Computed values

| compound | space group | method | mean electron mass [electron masses] |
|---|---|---|---|
| AlNb3(AsO4)6 | R3 | r2SCAN | 7.20 |
| CmOI | #129 | r2SCAN+rVV10 | 1.70 |
| Hf₂LiN₄Y | #63 | r2SCAN | 0.43 |
| Na5AsS4Cl2 | Amm2 | r2SCAN+rVV10 | 1.50 |
| HNi₂O₆Te | #1 | r2SCAN+U | 6.70 |
| RhSiTe | #14 | r2SCAN | 0.50 |
| ordered SnSe₀.₂₅S₀.₇₅ | #6 | r2SCAN+rVV10 | 0.27 |
| Br₆Li₄Zn | #9 | r2SCAN+rVV10 | 0.38 |
| C₁₄H₁₄N₄O₂ | #2 | r2SCAN+rVV10 | 9.80 |
| C₉H₇FO | #2 | r2SCAN+rVV10 | 4.00 |
| ordered Cs₀.₅Na₀.₅TcO₄ | #166 | r2SCAN | 6.00 |
| CrF₆ | #148 | r2SCAN+rVV10 | 7.00 |
| BaK₂O₄Rh | #119 | r2SCAN | 5.40 |
| ordered Mg₀.₅Cd₀.₅Cr₂O₄ | #216 | r2SCAN+U | 1.10 |
| Ca3Fe2O6 | I4/mmm | r2SCAN+U | 1.40 |
| H₅IrMg₂ | #107 | r2SCAN | 0.53 |
| MnO₂Se₂Y₂ | #115 | r2SCAN | 2.60 |
| Ca₂S₅Sb₂ | #14 | r2SCAN+rVV10 | 0.35 |
| MgNpSe₄Tl₂ | #10 | r2SCAN+rVV10 | 4.00 |
| C2H8N10 | P21/c | r2SCAN+rVV10 | 4.80 |
| GeS₈V₄ | #119 | r2SCAN | 0.93 |
| LiPu₃S₈Sc₃ | #166 | r2SCAN | 3.30 |
| ZrTiO4 | P21212 | r2SCAN | 5.30 |
| C11H12F2O4 | C2 | r2SCAN+rVV10 | 4.10 |
| Cl₂O₂Pb₂Sr | #12 | r2SCAN+rVV10 | 0.61 |
| As₄Ni₄Ti₃ | #121 | r2SCAN | 1.60 |
| FSiSr | #166 | r2SCAN | 0.33 |
| Ag2MnCl6 | R-3 | r2SCAN+U+rVV10 | 1.70 |
| C9H15NO4 | P-1 | r2SCAN+rVV10 | 13.00 |
| AgF₈Ni₂Zn | #12 | r2SCAN+U | 3.00 |
| KHg2InSe4 | I222 | r2SCAN+rVV10 | 0.27 |
| In₂PoSe₂ | #109 | r2SCAN+rVV10 | 0.18 |